Formula; Symmetry; Theory; Remark; Energy per atom referenced to the I-42m atomic arrangement [meV per atom]
Li2PbGeS4; P-421m; PET-OMat-S (machine-learned potential); -; 249.2
cadmium indium selenide; #39; MACE-MPA-0 (machine-learned potential); -; 7.670
In4As3Sb; #7; DFT-PBE; doubtful: it includes the strain energy of another functional's geometry; 0.921
MgZn3O4; #38; rigid-ion Morse (force field); -; 0.756
LaBiAl2O6; #125; AM05; doubtful: it includes the strain energy of another functional's geometry; 3.292